DFT results

compound  symmetry  method  enthalpy of formation [eV/atom]  measured
intermetallic Cs2Au2Hg  Cm  r2SCAN  -0.27  -
actinium ruthenium silicide (AcRuSi)  P4/nmm  r2SCAN  -0.77  -
thallium calcium fluoride (TlCaF3)  R-3  HSE06  -3.10  -
potassium lithium oxide (KLiO)  P63/mmc  r2SCAN  -1.49  -
Cd2B2O5  P-1  r2SCAN  -2.06  -
Hg2In4SeS7  R3m  r2SCAN  -0.63  -
potassium magnesium zinc oxide (K4MgZnO4)  Pban  r2SCAN  -1.69  -
calcium tin fluoride (CaSnF5)  P-1  r2SCAN+rVV10  -3.31  -
Zn(HCO2)2  Imm2  r2SCAN  -0.97  -
Y4Ga2Te3  P-3m1  r2SCAN+rVV10  -1.34  -
PbSi3O8  Immm  r2SCAN  -2.18  -
NaNbSi2O7·3H2O  Cc  r2SCAN  -2.03  -
calcium bismuth bromide (CaBi2Br2)  R-3m  r2SCAN+rVV10  -1.33  -
strontium platinum phosphide (SrPt2P)  P6222  r2SCAN  -1.05  -
ZnSnP2  Pmc21  HSE06  -0.25  ZnSnP2 (I-42d): formation enthalpy = -86.6 kJ/mol, or -0.224 eV/atom
yttrium gold oxide (YAuO2)  P63/mmc  r2SCAN  -2.44  -
tungsten beryllium boride (WBeB)  I41md  r2SCAN  -0.25  -
YH2Se2Br  P21/m  rev-vdW-DF2  -0.93  -
InSnSeBr  P4/nmm  optB86b-vdW  -0.53  -
BaGa2Se2S2  Cccm  r2SCAN  -1.33  -
Cs3Cd2Cl7  I4/mmm  r2SCAN+rVV10  -1.95  -
lutetium copper mercury selenide (LuCuHgSe3)  R3m  PBE  -0.81  -
Ra2Au3Ge5  Ibam  r2SCAN  -0.42  -
Zr2ONI2  Pmm2  rev-vdW-DF2  -1.82  -